Simulation summary

tetragonal Cu8O3S (P-42m), v_Cu⁰ defect (next to 2 O), 24-site supercell, all Δμ = 0 relative to the elemental phases by GGA-PBEsol -> defect formation energy 0.59 eV